First-principles data

Formula  Space group  Method  Result
KBaMnO4  Pnma  r²SCAN+U  rms displacement along one axis at 0 K (K) 0.064 Å; rms displacement along one axis at 0 K (Ba) 0.039 Å; rms displacement along one axis at 0 K (Mn) 0.041 Å; rms displacement along one axis at 0 K (O) 0.070 Å
MgZn2As2  P-3m1  r²SCAN  rms displacement along one axis at 0 K (Mg) 0.069 Å; rms displacement along one axis at 0 K (Zn) 0.050 Å; rms displacement along one axis at 0 K (As) 0.043 Å
NaZr2(AsO4)3  R-3c  r²SCAN  rms displacement along one axis at 0 K (Na) 0.078 Å; rms displacement along one axis at 0 K (Zr) 0.034 Å; rms displacement along one axis at 0 K (As) 0.036 Å; rms displacement along one axis at 0 K (O) 0.066 Å
orthorhombic Ag3Sb  Pmmn  r²SCAN  rms displacement along one axis at 0 K (Ag) 0.048 Å; rms displacement along one axis at 0 K (Sb) 0.042 Å